DFT results

When a Ga atom (bonded to 5 O at 1.95 to 2.23 Å and 1 Ga at 2.61 Å; 1.9 Å from the defect's centre; 2.1 Å into the β-Ga2O3 from the interface) at an O vacancy (charge 0; 0.8 Å into the β-Ga2O3 from the interface) in a stack of a-Al₂O₃ on (2̄01)-oriented β-Ga₂O₃ is calculated with HSE06 (remark: one small model of the interface; the glass has partly ordered), the q_IAO(Ga) in the ground state is 0.89 e.